First-principles data

- orthorhombic ordered Sn$_{0.5}$Ge$_{0.25}$Si$_{0.25}$O$_2$ (space group Cmm2): GW (G0W0 from PBE) calculated electronic band gap 2.71 eV
- rhombohedral ordered Mg$_{0.5}$Cd$_{0.5}$Si$_{0.5}$Ge$_{0.5}$O$_3$ (space group R3), biaxially strained by +2.25% in the (0001) plane: GGA-PBE (remark: doubtful) m$_h$* (harmonic average over directions) 2.389 m0